We ran HSE06+D3 on Bi2Se2ICl (P3m1) and found that its lattice constant a is 4.160 Å, its lattice constant c is 26.34 Å, its density is 6.209 g/cm³ and its mean distance to the nearest neighbour is 2.916 Å. When CsAlTe₂ (Immm, No. 71) (under 2 GPa) is calculated with MS1, the calculated smallest direct gap is 2.320 eV.